Crystal; Case; Functional; Remark; log k (base 10, k in s⁻¹) for the surface reaction from the adsorbed state at 400 °C
amorphous SiO2 surface with an OH density of 4.1 nm⁻²; "reaction O-H* + WCl5 → O-WCl4* + HCl at a full inhibitor layer of (dimethylamino)trimethylsilane (bound by SiMe3(NMe2) + H* → SiC3H9* + C2H7N; 2.8 per nm²), 1.45 nm² cell, gas at 10 Pa"; transition-state theory on rev-vdW-DF2//r2SCAN+rVV10; "not checked against measurements; one patch of a glass that a learned potential made; the slab has a lower form; with estimated vibrations"; -4.0